- Ba8Sr7MoO4(O2)14 (space group P1), (11-1) surface: r2SCAN meta-GGA surface energy 0.4 J/m2
- ScIn(AsO4)2 (space group C2/m), (11-2) surface: r2SCAN meta-GGA surface energy 0.7 J/m2
- AsNb₇O₄₈Pb₁₆Ti₄Zn₄ (010) surface (space group Cm): r2SCAN meta-GGA (remark: perhaps lowered by a distortion) surface energy 1.0 J/m2
- Cd₇Mg₁₆PbSe₁₆Te₈ (13-1) surface (space group Pm): r2SCAN meta-GGA surface energy 0.4 J/m2
- AgCu₂SbSe₄ (123) surface (space group I-4): r²SCAN+rVV10 surface energy 0.5 J/m2
- Ba₁₃Nb₁₄O₄₂ (1-10) surface (space group P-1): r2SCAN meta-GGA surface energy 1.3 J/m2
- AsBe₂Ta₅ (105) surface (space group I4/mcm): r2SCAN meta-GGA surface energy 2.6 J/m2
- Al2(CN2)3 (space group R-3c), (10-11) surface: r²SCAN+rVV10 surface energy 0.8 J/m2
- Ag8In3 (space group C2/m), (113) surface: r2SCAN meta-GGA surface energy 0.7 J/m2
- Ba₄O₁₂TiZr₃ (110) surface (space group I4mm): r2SCAN meta-GGA surface energy 1.5 J/m2
- Hf3SnC (space group Cmcm), (021) surface: r2SCAN meta-GGA surface energy 2.0 J/m2
- Co₅Fe₁₁ (001) surface (space group P4/mmm): r2SCAN meta-GGA surface energy 2.9 J/m2
- Ag₃Ge₄La₁₂S₂₈Tl (01-12) surface (space group P3): r2SCAN meta-GGA (remark: perhaps lowered by a distortion) surface energy 0.6 J/m2
- AuBe (110) surface (space group P2₁3): r2SCAN meta-GGA surface energy 1.3 J/m2
- FeB-type hafnium monosilicide (210) surface: r2SCAN meta-GGA surface energy 1.6 J/m2
- Ho2MgTe4 (space group Fd-3m), (111) surface: r²SCAN+rVV10 surface energy 0.6 J/m2
- CuSe₂Y (102) surface (space group P2₁/c): r2SCAN meta-GGA surface energy 0.4 J/m2
- double perovskite Ca₂FeO₆Sb (111) surface: r²SCAN+U surface energy 1.4 J/m2
- La3Pt8Ga3 (space group Pnnm), (110) surface: r²SCAN+rVV10 surface energy 1.4 J/m2
- TaVW (112) surface (space group Imma): r2SCAN meta-GGA surface energy 3.4 J/m2
- Ga₂LaNiRh (112) surface (space group P4/nmm), ISPIN = 1: r2SCAN meta-GGA surface energy 1.3 J/m2
- Cu₂MgSeSiTe₃ (111) surface (space group Cm): r²SCAN+rVV10 surface energy 0.6 J/m2
- Ge₄IrLa₂Pd₃ (103) surface (space group P-4m2): r2SCAN meta-GGA surface energy 1.0 J/m2
- CrFeO₆Y₂ (111) surface (space group P2₁/c): r²SCAN+U surface energy 1.5 J/m2